Calculated properties

crystal  system  method  remark  result
Al(NMe2)3 adsorbed on bare NiAl(110)  non-dissociative adsorption, θ = 1.08 nm⁻²  rev-vdW-DF2  -  closest bonding distance of adsorbate Al to surface Ni 2.38 Å
otherwise hydrogen-terminated 4H-SiC(0001) surface with steps one bilayer high  reaction F* + H* → HF(g) (recombinative desorption) at two neighbouring atoms of a step's edge (C-F and C-H), A = 2.62 nm² per surface cell  HSE06-D3(BJ)//r²SCAN+rVV10  not checked against measurements; other bonds change too; the surface rearranged as it relaxed  reaction energy with products at infinite separation 2.66 eV